DFT results

Compound, Space group, Case, Theory, Remark, Result
hydroxylated (001) surface of monoclinic ZrO2 with 7.5 bridging OH groups per nm², -, "surface O atom (bonded to 2 Zr, and to Hf of the adsorbate; 0.8 Å below the adsorbate-free surface's top heavy atom; one of 2 alike) beside the adsorbed product of the step O-HfCl3* + H2O → O-HfCl2(OH)* + HCl (earlier: HfCl4 binds at O-H and loses Cl as HCl), coverage 0.93 per nm²", r2SCAN on r2SCAN+rVV10 geometries, the product may have lower forms, "O Bader charge (ground state) -1.31 e; final-state partial charge on O from Bader analysis, including the charge of the core hole -0.81 e; full span of initial-state O 1s XPS shifts within the set of like atoms (highest − lowest) 0.25 eV"
(101) surface of α-cristobalite SiO2 with a single-silanol density of 4.9 nm⁻², -, "O atom (in C2H6O3P; bonded to P; accepting 2 H bonds from O) of the adsorbed product of the step O-H* + PO(OMe)3 → O-PO(OMe)2* + MeOH, coverage 0.61 per nm²", r2SCAN on r2SCAN+rVV10 geometries, the product may have lower forms, "O Bader charge (ground state) -1.50 e; final-state partial charge on O from Bader analysis, including the charge of the core hole -0.83 e; core-hole-induced increase in the adsorbate's Bader electron count (overestimates CT) 0.17"
HfZrO4, Pc, "Al on Zr's site next to Y on Hf's site, polar orthorhombic phase, Hf and Zr in alternate (001) planes, charge 0, atom: O with 1 O at 1.51 Å, 1 Al at 2.08 Å, 1 Zr at 2.18 Å and 1 Y at 2.39 Å, 2.1 Å from the defect", r²SCAN, -, net Bader charge on O in the ground state -0.82 e; Δq_Bader(O) relative to the pristine bulk 0.50 e
surface-hydroxylated m-HfO2(-111) (2.3 OH_t and 2.3 OH_br per nm²), -, "surface O atom (bonded to 2 Hf, and to Ir of the adsorbate; 0.7 Å below the adsorbate-free surface's top heavy atom) beside the adsorbed product of the step O-H* + Ir(acac)3 → O-Ir(acac)2* + Hacac, coverage 0.76 per nm²", r2SCAN on r2SCAN+rVV10 geometries, the product may have lower forms, "O Bader charge (ground state) -1.17 e; final-state partial charge on O from Bader analysis, including the charge of the core hole -0.73 e"
alpha-Al2O3, "R-3c, No. 167", "Hf–Hf defect pair (Hf(Al)–Hf(Al)), charge -2", r²SCAN, -, q_Bader(O) for one atom 3.0 Å from the defect center -1.62 e; ⟨q_Bader⟩ over 3 O atoms at 3.1 Å from the defect centre -1.62 e; ⟨q_Bader⟩ over 3 O atoms at 3.6 Å from the defect centre -1.64 e; q_Bader(Al) for one atom 3.8 Å from the defect center 2.51 e; q_Bader(O) for one atom 4.4 Å from the defect center -1.65 e; q_Bader(O) for one atom 4.8 Å from the defect center -1.65 e
hexagonal La2O3, "P-3m1, No. 164", "vacancy–Al defect pair (V(O)–Al(La)), charge 0, on the O site with 4 La at 2.37 to 2.45 Å", r²SCAN, -, q_Bader(O) for one atom 2.2 Å from the defect center -1.51 e; ⟨q_Bader⟩ over 2 O atoms at 2.6 Å from the defect centre -1.53 e; q_Bader(La) for one atom 2.8 Å from the defect center 2.00 e; ⟨q_Bader⟩ over 2 La atoms at 3.1 Å from the defect centre 2.02 e; ⟨q_Bader⟩ over 4 O atoms at 3.3 Å from the defect centre -1.40 e; q_Bader(O) for one atom 3.8 Å from the defect center -1.44 e
hydroxylated (0001) surface of wurtzite ZnO with 5.6 bridging OH groups per nm², -, "surface O atom (bonded to H and Zn, and to Hf of the adsorbate; donating an H bond to O; 0.5 Å above the adsorbate-free surface's top heavy atom; one of 2 alike) beside intact adsorbed Hf(NMe2)4, coverage 0.92 per nm²", r2SCAN on r2SCAN+rVV10 geometries, the slab has an unscreened polarization field; a bond of the surface opens, "O Bader charge (ground state) -1.33 e; final-state partial charge on O from Bader analysis, including the charge of the core hole -1.03 e; full span of initial-state O 1s XPS shifts within the set of like atoms (highest − lowest) 0.11 eV"
OH-terminated β-Ga2O3(010) with 5.8 terminal and 5.8 bridging hydroxyls per nm², -, "O atom (in CHO2; bonded to C, and to Ga of the surface; one of 2 alike) of the adsorbed product of the step OH* + HCOOH → O2CH* + H2O, coverage 0.73 per nm²", r2SCAN on r2SCAN+rVV10 geometries, the product may have lower forms, "O Bader charge (ground state) -1.21 e; final-state partial charge on O from Bader analysis, including the charge of the core hole -0.69 e; core-hole-induced increase in the adsorbate's Bader electron count (overestimates CT) 0.19; full span of initial-state O 1s XPS shifts within the set of like atoms (highest − lowest) 0.14 eV"
TiC, "Fm-3m, No. 225", "oxygen trapped by the titanium vacancy, O next to 5 Ti and 2 C, host C displaced off the lattice sites", r²SCAN, -, partial charge on oxygen from Bader analysis -1.33 e; O Bader volume 10.6 Å3